Within GGA-PBE, the (100) surface of PdPt (P4/nmm) (6.9 Å film) is found to have a D(E) averaged from about 0.2 eV below to about 0.2 eV above E_F of 1.874 states/eV per atom.
a pyrite-type palladium diarsenide(001) slab (film 9.0 angstroms in thickness) was studied in optB88-vdW, where its D(E) averaged from about 0.2 eV below to about 0.2 eV above E_F equals 0.507 states/eV per atom.